Hg$_{5}$As$_{2}$I$_{4}$ in No. 82 by r²SCAN+rVV10 -> crystallographic density D$_{x}$ 7.24 g cm⁻³, energy above the convex hull of competing phases 15 meV per atom, cohesive energy of the solid 1.64 eV per atom
Li$_{4}$CdP$_{2}$ in No. 25 by r²SCAN+rVV10 -> crystallographic density D$_{x}$ 3.07 g cm⁻³, energy above the convex hull of competing phases 34 meV per atom, cohesive energy of the solid 2.79 eV per atom
cubic Laves phase NaAu$_{2}$ by r2SCAN -> crystallographic density D$_{x}$ 11.46 g cm⁻³, energy above the convex hull of competing phases -60 meV per atom, cohesive energy of the solid 3.03 eV per atom, D(E$_{F}$) 0.25 per eV per atom
Th$_{2}$BeAl$_{2}$Ge in No. 44 by r2SCAN -> crystallographic density D$_{x}$ 7.72 g cm⁻³, energy above the convex hull of competing phases 40 meV per atom, cohesive energy of the solid 5.02 eV per atom, D(E$_{F}$) 0.18 per eV per atom
BaIrAs in No. 194 by r²SCAN+rVV10 -> crystallographic density D$_{x}$ 8.95 g cm⁻³, energy above the convex hull of competing phases 161 meV per atom, cohesive energy of the solid 5.05 eV per atom, D(E$_{F}$) 0.84 per eV per atom
La3Ge6N11 in P4bm by r2SCAN -> crystallographic density D$_{x}$ 5.89 g cm⁻³, energy above the convex hull of competing phases -31 meV per atom, cohesive energy of the solid 5.09 eV per atom
Ca$_{7}$Zn$_{4}$Ga$_{4}$ in No. 44 by r²SCAN+rVV10 -> crystallographic density D$_{x}$ 3.69 g cm⁻³, energy above the convex hull of competing phases 21 meV per atom, cohesive energy of the solid 2.69 eV per atom, D(E$_{F}$) 0.52 per eV per atom
pilsenite (Bi$_{4}$Te$_{3}$) by optB86b-vdW -> crystallographic density D$_{x}$ 8.39 g cm⁻³, energy above the convex hull of competing phases -17 meV per atom, D(E$_{F}$) 0.02 per eV per atom [expt.: density = 8.45 g/cm³ (pilsenite)]